Calculated properties

With ωB97M-V//ωB97X-D3(BJ), we obtain for gaseous C4H3F4 (SMILES F[C]1CC(F)C1(F)F) (remark: not checked against measurements) an electron affinity E(optimized neutral) − E(optimized anion) of 1.52 eV.
With PBE0-D3(BJ)//ωB97X-D3(BJ), we obtain for gaseous Ni(CO)4 (name: tetracarbonylnickel) (remark: not checked against measurements; the ion is at best metastable) an electron affinity E(optimized neutral) − E(optimized anion) of 0.28 eV and a vertical detachment energy of the anion of 1.09 eV.
Calculations on gaseous MoCl (name: molybdenum monochloride) with CCSD(T)//ωB97X-D3(BJ) (remark: not checked against measurements; a ground state's spin is unsure) yield an electron affinity E(optimized neutral) − E(optimized anion) of 1.23 eV and a vertical detachment energy of the anion of 1.42 eV.
Calculations on gaseous HfF4(OMe2) (name: (dimethyl ether)tetrafluorohafnium) with r2SCAN-D4//ωB97X-D3(BJ) (remark: not checked against measurements; the ion is at best metastable; a dipole-bound anion wouldn't show in this basis) yield an electron affinity E(optimized neutral) − E(optimized anion) of -0.29 eV.